Q: What does r²SCAN give for orthorhombic InRu2Sc2 (No. 71)?
A: The unscreened plasma energy of free electrons is 3.91 eV, the least unscreened plasma energy over polarisations is 3.50 eV, the lowest plasmon is 14.11 eV, the plasmonic quality −ε1/ε2 at 633 nm is 0.06, the sunlight absorbed by an opaque piece is 42 % and the daylight through a 10 nm film is 21 %.

Q: What does r²SCAN give for tetragonal AsGeRh2Sr (No. 107)?
A: The unscreened plasma energy of free electrons is 3.46 eV, the least unscreened plasma energy over polarisations is 3.21 eV, the lowest plasmon is 13.15 eV, the sunlight absorbed by an opaque piece is 49 %, the daylight through a 10 nm film is 29 % and the width of hyperbolic range is 0.00 eV.

Q: What does r²SCAN give for orthorhombic CaPtSi2 (No. 63)?
A: The unscreened plasma energy of free electrons is 3.83 eV, the least unscreened plasma energy over polarisations is 2.77 eV, the lowest plasmon is 16.37 eV, the sunlight absorbed by an opaque piece is 48 %, the daylight through a 10 nm film is 35 % and the width of hyperbolic range is 0.00 eV.

Q: What does r²SCAN give for rhombohedral Rh4ScZn3 (No. 166)?
A: The unscreened plasma energy of free electrons is 5.38 eV, the least unscreened plasma energy over polarisations is 5.22 eV, the sunlight absorbed by an opaque piece is 41 %, the daylight through a 10 nm film is 29 %, the width of hyperbolic range is 0.00 eV and the mean interband ε2 from 800 to 2500 nm is 24.

Task: estimate the r²SCAN result for Mo3Rh3Pt2 (Pmmm).
Answer: unscreened plasma energy of free electrons 4.48 eV, least unscreened plasma energy over polarisations 4.25 eV, plasmonic quality −ε1/ε2 at 633 nm 0.22, sunlight absorbed by an opaque piece 29 %, daylight through a 10 nm film 9 % and width of hyperbolic range 0.00 eV

Q: What does r2SCAN+rVV10 give for tetragonal AlLa5Se4 (No. 87)?
A: The unscreened plasma energy of free electrons is 2.97 eV, the least unscreened plasma energy over polarisations is 2.73 eV, the lowest plasmon is 11.51 eV, the sunlight absorbed by an opaque piece is 57 %, the daylight through a 10 nm film is 53 % and the width of hyperbolic range is 0.00 eV.

Task: estimate the r²SCAN result for MgZrTi (P4/nmm).
Answer: unscreened plasma energy of free electrons 3.16 eV, least unscreened plasma energy over polarisations 1.85 eV, lowest plasmon 14.56 eV, plasmonic quality −ε1/ε2 at 633 nm 0.29, sunlight absorbed by an opaque piece 35 % and daylight through a 10 nm film 17 %

Task: estimate the r²SCAN result for hexagonal Sn6Ta6Y (No. 191).
Answer: unscreened plasma energy of free electrons 2.43 eV, least unscreened plasma energy over polarisations 1.80 eV, lowest plasmon 17.33 eV, sunlight absorbed by an opaque piece 45 %, daylight through a 10 nm film 25 % and width of hyperbolic range 0.00 eV

Task: estimate the r²SCAN result for rhombohedral AuCHf2 (No. 166).
Answer: unscreened plasma energy of free electrons 4.01 eV, least unscreened plasma energy over polarisations 2.73 eV, lowest plasmon 12.75 eV, plasmonic quality −ε1/ε2 at 633 nm 0.37, sunlight absorbed by an opaque piece 46 % and daylight through a 10 nm film 40 %

Task: estimate the r²SCAN result for Ca3NiAl3Ge2 (P-62m).
Answer: unscreened plasma energy of free electrons 3.27 eV, least unscreened plasma energy over polarisations 2.80 eV, lowest plasmon 14.07 eV, sunlight absorbed by an opaque piece 48 %, daylight through a 10 nm film 20 % and width of hyperbolic range 0.00 eV

Task: estimate the r²SCAN result for BaNi2Ga3 (Cmcm).
Answer: unscreened plasma energy of free electrons 3.06 eV, least unscreened plasma energy over polarisations 2.92 eV, lowest plasmon 12.60 eV, sunlight absorbed by an opaque piece 45 %, daylight through a 10 nm film 29 % and width of hyperbolic range 0.00 eV

Task: estimate the r²SCAN result for Ca2Ag2Al3 (C2/m).
Answer: unscreened plasma energy of free electrons 4.61 eV, least unscreened plasma energy over polarisations 4.36 eV, lowest plasmon 12.18 eV, plasmonic quality −ε1/ε2 at 633 nm 0.44, sunlight absorbed by an opaque piece 35 % and daylight through a 10 nm film 27 %